{"formula": "diamond-cubic germanium", "sg": "Fd-3m, cubic", "case": "substitutional P atom neighboring F at an interstitial site, trigonal C_3v center with net charge 0, cell parameters taken from experiment", "xc": "RPBE", "remark": "the cell may be too small", "bond length F-Ge (the shortest at the defect, 64-site cell, one k-point) [Å]": 2.154, "mean distance from P to 3 Ge neighbours (for the defect's P, 64-site cell, one k-point) [Å]": 2.407}